DFT results

low-temperature monoclinic BaBiO3 [P21/c, #14]
functional: DFT-r2SCAN
mean Bader basin volume (Ba): 23.9 Å³
mean Bader basin volume (Bi): 14.5 Å³
mean Bader basin volume (O): 14.8 Å³

Ca3Cu4Ga2 [C2/m, #12]
functional: DFT-r2SCAN
mean Bader basin volume (Ca): 14.2 Å³
mean Bader basin volume (Cu): 22.2 Å³
mean Bader basin volume (Ga): 22.9 Å³

Ba2Cu3AgAs4 [P-4m2, #115]
functional: DFT-r2SCAN
mean Bader basin volume (Ba): 24.4 Å³
mean Bader basin volume (Cu): 14.8 Å³
mean Bader basin volume (Ag): 19.3 Å³
mean Bader basin volume (As): 23.8 Å³

Cs3Pb2PaTe6 [C2/m, #12]
functional: r²SCAN+rVV10
mean Bader basin volume (Cs): 40.8 Å³
mean Bader basin volume (Pb): 28.4 Å³
mean Bader basin volume (Pa): 22.6 Å³
mean Bader basin volume (Te): 48.4 Å³

Na2Li2SrBi2 [R-3m, #166]
functional: r²SCAN+rVV10
mean Bader basin volume (Na): 11.4 Å³
mean Bader basin volume (Li): 4.5 Å³
mean Bader basin volume (Sr): 22.2 Å³
mean Bader basin volume (Bi): 69.9 Å³

Zr2Ni4AlSb [P-3m1]
functional: DFT-r2SCAN
mean Bader basin volume (Zr): 13.7 Å³
mean Bader basin volume (Ni): 16.1 Å³
mean Bader basin volume (Al): 8.5 Å³
mean Bader basin volume (Sb): 21.0 Å³

Rb2GeBr2F4 [I4/mmm, #139]
functional: r²SCAN+rVV10
mean Bader basin volume (Rb): 27.1 Å³
mean Bader basin volume (Ge): 6.8 Å³
mean Bader basin volume (Br): 41.6 Å³
mean Bader basin volume (F): 16.6 Å³

Ca2GaSnN [P21/m, #11]
functional: DFT-r2SCAN
mean Bader basin volume (Ca): 14.5 Å³
mean Bader basin volume (Ga): 20.6 Å³
mean Bader basin volume (Sn): 42.3 Å³
mean Bader basin volume (N): 19.9 Å³

BaAgScSeS2 [Cmcm, #63]
functional: DFT-r2SCAN
mean Bader basin volume (Ag): 18.6 Å³
mean Bader basin volume (Ba): 26.5 Å³
mean Bader basin volume (Sc): 11.0 Å³
mean Bader basin volume (Se): 28.5 Å³
mean Bader basin volume (S): 29.8 Å³

PdCuZnAl [P4mm, #99]
functional: DFT-r2SCAN
mean Bader basin volume (Pd): 19.5 Å³
mean Bader basin volume (Cu): 15.1 Å³
mean Bader basin volume (Zn): 12.2 Å³
mean Bader basin volume (Al): 6.8 Å³

Pd12Cu6In [R-3, #148]
functional: DFT-r2SCAN
mean Bader basin volume (Pd): 15.6 Å³
mean Bader basin volume (Cu): 11.5 Å³
mean Bader basin volume (In): 13.8 Å³

CrNi5Ir6 [C2/m, #12]
functional: DFT-r2SCAN
mean Bader basin volume (Cr): 8.7 Å³
mean Bader basin volume (Ni): 9.6 Å³
mean Bader basin volume (Ir): 15.7 Å³

Co3Ga2Ge [Cmmm, #65]
functional: DFT-r2SCAN
mean Bader basin volume (Co): 11.6 Å³
mean Bader basin volume (Ga): 11.4 Å³
mean Bader basin volume (Ge): 12.7 Å³

MgAg4Zn4 [I4/mmm]
functional: DFT-r2SCAN
mean Bader basin volume (Mg): 5.8 Å³
mean Bader basin volume (Ag): 19.6 Å³
mean Bader basin volume (Zn): 14.8 Å³

SrMg5Au3 [Cmcm]
functional: DFT-r2SCAN
mean Bader basin volume (Sr): 22.6 Å³
mean Bader basin volume (Mg): 7.7 Å³
mean Bader basin volume (Au): 48.4 Å³

CuScSnSe3 [P21/m, #11]
functional: DFT-r2SCAN
mean Bader basin volume (Cu): 13.0 Å³
mean Bader basin volume (Sc): 10.9 Å³
mean Bader basin volume (Sn): 23.0 Å³
mean Bader basin volume (Se): 29.8 Å³